Computed values

Ti₄Fe₂As₃ (space group No. 38), (010)-oriented surface, film thickness 22.1 Å
functional: GGA-PBEsol
workfunction: 4.00 eV

IrB, (11-20) film, about 14 Å thick, with Ni for the outermost Ir
functional: HISS
workfunction: 5.51 eV

V₂NiSi₂ (space group No. 12), (001)-oriented surface, film thickness 22.8 Å
functional: HSE06
workfunction: 4.19 eV

CaAu₄Cd₂ (space group No. 139), (100)-oriented surface, film thickness 10.6 Å
functional: HSE06
workfunction: 4.47 eV

Cu₅Al₂Si (space group No. 139), (100)-oriented surface, film thickness 9.4 Å
functional: optB86b-vdW
workfunction: 4.66 eV

Zr₄NbPd₃, (110) film, thickness of about 7 Å, with substitution of the outermost Pd by Ni
functional: r²SCAN
workfunction: 3.87 eV

NiAu₂Zn (space group No. 99), (110)-oriented surface, film thickness 4.0 Å
functional: HSE06
workfunction: 4.82 eV

Pd₂Au₈Al (space group No. 12), (100)-oriented surface, film thickness 20.7 Å
functional: r²SCAN
workfunction: 4.83 eV

Sn5As4P (space group I4/mmm), (100) surface, 8.0 Å film
functional: HISS
workfunction: 5.08 eV

TaPdNiTe₃, neutral Te vacancy (next to 3 Pd and 1 Ta) in a sheet, 36-atom simulation cell
functional: AM05
remark: doubtful
workfunction: 4.30 eV

Ca₂Cu₃Ge (space group No. 194), (101̄0)-oriented surface, film thickness 13.8 Å
functional: GGA-PBEsol
workfunction: 2.66 eV

NbPd3Zn2 (space group P4/mmm), (110) surface, 6.0 Å film
functional: r²SCAN+rVV10
workfunction: 4.54 eV

Ti₂CuAl (space group No. 11), (001)-oriented surface, film thickness 7.5 Å
functional: GGA-PBEsol
workfunction: 4.25 eV

Y₄ZnC₂Bi (space group No. 187), (112̄0)-oriented surface, film thickness 7.2 Å
functional: HSE06
workfunction: 2.44 eV

MnFe₃Co₂ (space group No. 65), (010)-oriented surface, film thickness 11.9 Å
functional: HSE06
workfunction: 4.42 eV

V₃Mo (space group No. 63), (010)-oriented surface, film thickness 16.8 Å
functional: HSE06
workfunction: 4.79 eV

SnSb₃Te₆, Se on the Te site (site 3 of 6) in a sheet, sublattice concentration 1/12
functional: r²SCAN+D3(BJ)-ATM
workfunction: 4.93 eV

Pd₃CuGa₂ (space group No. 123), (110)-oriented surface, film thickness 4.4 Å
functional: r²SCAN
remark: doubtful
workfunction: 4.72 eV

Hf₄VGa₃ (space group No. 140), (100)-oriented surface, film thickness 10.4 Å
functional: r²SCAN
workfunction: 3.95 eV

Y₂TeS (space group No. 160), (112̄0)-oriented surface, film thickness 9.9 Å
functional: r²SCAN+rVV10
workfunction: 3.27 eV

Ge₂Te₃ (space group No. 166), (112̄0)-oriented surface, film thickness 6.1 Å
functional: GGA-PBEsol
workfunction: 4.89 eV

BaCuSi (space group No. 129), (100)-oriented surface, film thickness 10.4 Å
functional: HSE12+SOC
workfunction: 2.72 eV

Ag₄Cu₅ (space group No. 2), (001)-oriented surface, film thickness 17.5 Å
functional: HSE06
workfunction: 3.96 eV

Hf₅Te₄ (space group No. 87), (110)-oriented surface, film thickness 15.0 Å
functional: r²SCAN+rVV10
workfunction: 3.52 eV